LDA gives the (100) surface of YCo4Sn2Ge4 in I-42m (9.8 Å film) a workfunction of 4.56 eV. PBEsol gives the (100) surface plane of tricopper germanide in #139 (film thickness 14.7 Å) a workfunction of 4.75 eV. In the lab, Cu3Ge (ε1, orthorhombic, Pmmn) shows a work function of 4.47 eV (film, epitaxial on c-plane sapphire, average, calibrated against HOPG, KPFM). HISS gives the (311) surface plane of Mg$_3$Ga in #221 (film thickness 11.7 Å) a workfunction of 3.67 eV. LDA predicts that the (110) surface plane of ordered Zr$_{0.6}$Ti$_{0.4}$N in #139 (film thickness 8.9 Å) has a workfunction of 2.70 eV.